1. Ir3Mg2Zr (No. 65), (010) slab, 6.7 Å film: LDA (remark: doubtful: it includes the strain energy of another functional's geometry) surface energy γ 2.42 J m-2
2. In5Ga3P3As5 (Pmm2): rVV10 calculated energy of the lowest unoccupied state relative to the highest occupied state 0.016 eV
3. SnGe3 (Cm): OFR2 average DOS within approximately ±0.4 eV of the Fermi level 0.070 states/eV per atom
4. As4CoFeRh2 (No. 9): optPBE-vdW average DOS within approximately ±0.4 eV of the Fermi level 0.498 states/eV per atom
5. Hf3S4Se4V (No. 6), 2D form, 1 layer: r2SCAN (remark: doubtful: it includes the strain energy of another functional's geometry) E_f -1.46 eV/atom
6. Mn4CoNiAl2 (P-4m2): PBEsol+DMFT maximum long-time d-shell magnetic moment in the paramagnetic phase 2.473 μ_B, largest equal-time local magnetic moment of any d shell 2.924 μ_B
7. vanadium monoboride (No. 62): PBEsol average DOS within approximately ±0.2 eV of the Fermi level 0.276 states/eV per atom
8. Ca5Ga2Al (Fmmm): LDA average DOS within approximately ±0.4 eV of the Fermi level 0.863 states/eV per atom
9. In7Pd8Ta (No. 65), middle pair: r2SCAN (remark: doubtful) binding energy E_b of the defect pair (negative for attraction) -0.189 eV
10. Hg3SSe2 (No. 9): Stillinger-Weber (force field) cell volume per atom 27.1 Å³ per atom
11. ecandrewsite (zinc metatitanate): r2SCAN+D3(BJ)-ATM calculated energy gap 3.48 eV; vs measured: band gap = 3.1 eV
12. La3BiO6 (R-3): HSE06 cell parameter a 10.22 angstrom, c lattice constant 11.94 angstrom